I₃F [Cmc2₁]
functional: HSE06+D3
density ρ: 4.250 g/cm³
average distance from each atom to its closest neighbor: 2.395 Å
cell length a: 8.074 Å
b lattice parameter: 9.413 Å
lattice constant c: 8.219 Å
first-shell ⟨d⟩ at the I site: 2.527 Å

CaLaSeS [P4mm]
functional: GGA-PBEsol
density ρ: 4.814 g/cm³
average distance from each atom to its closest neighbor: 2.868 Å
cell length a: 4.136 Å
lattice constant c: 11.70 Å
average of the 6 shortest interatomic distances from the La site: 2.925 Å